Simulation summary

When WS$_2$:Ta ([Ta] = 10^15.6 cm⁻³, growth temperature 900 °C, anion share 0) is calculated with VASP (PBEsol), the log₁₀ of the free-hole density n$_h$ in cm⁻³ is 15.58 and the chemical potential excess over saturation is -1.90 eV. When the 4H polytype of SiC containing 10^17.7 Al dopant atoms/cm³ after growth at 1200 °C with anion share 0.8 is calculated with our DFT code (r²SCAN), the log₁₀ of the free-hole density n$_h$ in cm⁻³ is 17.24 and the chemical potential excess over saturation is -0.901 eV.